Computed values

| Crystal | Space group | Method | Lowest q = 0 optical phonon frequency ν_opt (minus sign if imaginary) [cm^-1] |
|---|---|---|---|
| cubic IrPtAl2 | #225 | MACE-MPA-0 (machine-learned potential) | 97.45 |